formula	symmetry	theory	inverse range of the dielectric screening [Å⁻¹]
RbY2BiAl2Ti2O12	Cm, #8	a fit to the RPA's screening (on r2SCAN's bands)	1.44
CH<sub>2</sub>BN	No. 25	a fit to the RPA's screening (on r2SCAN's bands)	1.38
SrAgP	P63/mmc	a fit to the RPA's screening (on r2SCAN's bands)	1.27
CaAs<sub>2</sub>O<sub>6</sub>	No. 162	a fit to the RPA's screening (on r2SCAN's bands)	1.46
In<sub>4</sub>Ge<sub>4</sub>Si<sub>4</sub>AsP<sub>3</sub>	No. 4	a fit to the RPA's screening (on r2SCAN's bands)	1.19
Cs<sub>4</sub>Te<sub>2</sub>Se<sub>3</sub>S	No. 1	a fit to the RPA's screening (on r2SCAN's bands)	1.13
RbAsCl<sub>6</sub>	No. 216	a fit to the RPA's screening (on r2SCAN's bands)	1.24
LiAl2PS2	Cmc21	a fit to the RPA's screening (on r2SCAN's bands)	1.21
Ga<sub>3</sub>AsS<sub>3</sub>	No. 8	a fit to the RPA's screening (on r2SCAN's bands)	1.24
Ca2PbS3	P-3m1	a fit to the RPA's screening (on r2SCAN's bands)	1.25
LaMg<sub>2</sub>NbN<sub>4</sub>	No. 31	a fit to the RPA's screening (on r2SCAN's bands)	1.32
Cd<sub>4</sub>Te<sub>3</sub>Se	No. 215	a fit to the RPA's screening (on r2SCAN's bands)	1.14